First-principles data

## rock-salt magnesium selenide [Fm-3m, cubic], -1.5% uniaxial strain along [111]
DD-r2SCANH results
calculated direct gap Eg,dir: 4.291 eV
measured: unstrained MgSe (zinc blende, F-43m): band gap = 4.05 eV (300 K)